| Compound | System | Theory | Remark | Result |
|---|---|---|---|---|
| AlN(101̄0) surface with every topmost Al capped by one NH₂ and every topmost N by one H | Al atom (in C4H10Al; bonded to 2 C, and to 2 N of the surface) of the adsorbed product of the step N-H* + AlEt3 → N-AlEt2* + C2H6, surface coverage 1.08 nm⁻² | PBEsol ΔSCF on r2SCAN+rVV10 geometries | its lab check passed, but had no case like this; the product may have lower forms | ΔEB(Al 2p3/2) relative to the substrate line -0.29 eV |
| hydroxylated (0001) surface of α-Al₂O₃ with a bridging OH density of 15.3 nm⁻² | surface Al atom (bonded to 5 O; 1.4 Å below the adsorbate-free surface's top heavy atom) beside intact adsorbed BCl3, surface coverage 0.73 nm⁻² | r2SCAN ΔSCF on r2SCAN+rVV10 geometries | its lab check passed, but had no case like this; a bond of the surface opens | ΔEB(Al 2p3/2) relative to the substrate line 0.48 eV; initial-state component of the Al 2p3/2 binding energy shift with respect to the substrate line 0.30 eV; Al 2p3/2 final-state shift vs. the substrate line 0.18 eV |
| bare RuAl(110) | surface Al atom (bonded to 6 Ru and 2 Al, and to F of the adsorbate; level with the adsorbate-free surface's top heavy atom; one of 2 alike) beside reacted CF3 (split into CF (on Ru) and 2 × F (on Al and Ru)), coverage 1.00 per nm² | RPBE ΔSCF on r2SCAN+rVV10 geometries | its lab check passed, but had no case like this; other products may be lower | ΔEB(Al 2p3/2) relative to the substrate line 0.82 eV |
| clean NiAl(110) surface | Al atom (bonded to 3 Cl, and to Ni of the surface) of intact adsorbed AlCl3, surface coverage 1.08 nm⁻² | PBEsol ΔSCF on r2SCAN+rVV10 geometries | its lab check passed, but had no case like this | ΔEB(Al 2p3/2) relative to the substrate line 1.36 eV |